DFT results

Within DFT (r2SCAN), scandium trialuminide (Pm-3m) (L1_2 structure, uniaxial tension along [111], all other stress components relaxed) is found to have a smallest Christoffel matrix eigenvalue ρv² over all directions at 15% tensile strain of 13.2 GPa.

Within DFT (r2SCAN), carborundum (P6₃mc) (4H, uniaxial tensile stress along [10-10]) is found to have a smallest Christoffel matrix eigenvalue ρv² over all directions at 15% tensile strain of 99.8 GPa.

Within DFT (r2SCAN), titanium mononitride (Fm-3m) (uniaxial tension along [100] superimposed on a constant hydrostatic tensile stress of 2 GPa, other stress components relaxed, stress and strain relative to the hydrostatic state) is found to have a smallest Christoffel matrix eigenvalue ρv² over all directions at 7.5% tensile strain of 122.7 GPa.

Within DFT (r2SCAN), lithium metatantalate (R3c) (LiNbO3-type structure, in hydrostatic tension) is found to have a minimum Christoffel stiffness over all directions and polarisations (4.5% mean linear strain) of 4.6 GPa.

Within DFT (r2SCAN), nickel monoaluminide (Pm-3m) (stretched along [100] with all other stress components relaxed to a constant 4 GPa hydrostatic pressure, stress and strain in excess of their hydrostatic values) (remark: past the first instability in r2SCAN) is found to have a smallest Christoffel matrix eigenvalue ρv² over all directions at 40% tensile strain of -7.0 GPa, a smallest Christoffel matrix eigenvalue ρv² over all directions at 42.5% tensile strain of -12.2 GPa, a smallest Christoffel matrix eigenvalue ρv² over all directions at 47.5% tensile strain of -26.9 GPa and a smallest Christoffel matrix eigenvalue ρv² over all directions at 55% tensile strain of -49.8 GPa.

RuAl (Pm-3m) (under a constant hydrostatic pressure of 4 GPa, in tension along [111], other stresses relaxed, stress and strain counted from the hydrostatic state) was studied in DFT (r2SCAN) (remark: run without spin, though a magnetic state lies lower at the highest stress; past the first instability in r2SCAN), where its smallest Christoffel matrix eigenvalue ρv² over all directions at 15% tensile strain equals 27.6 GPa.

Within DFT (r2SCAN), Pt (Fm-3m) (in shear on (001) along [110], other stresses relaxed) (remark: a lower, probably false magnetic state was set aside) is found to have an effective elastic constant of the slowest sound wave at shear strain γ = 3.5% of 12.7 GPa.

Within DFT (r2SCAN), aluminium (Fm-3m) (stretched along [100] with all other stress components relaxed to a constant 8 GPa hydrostatic pressure, stress and strain in excess of their hydrostatic values) (remark: past the first instability in r2SCAN) is found to have a smallest Christoffel matrix eigenvalue ρv² over all directions at 17.5% tensile strain of 13.8 GPa, a smallest Christoffel matrix eigenvalue ρv² over all directions at 20% tensile strain of 7.9 GPa and a smallest Christoffel matrix eigenvalue ρv² over all directions at 30% tensile strain of -8.5 GPa.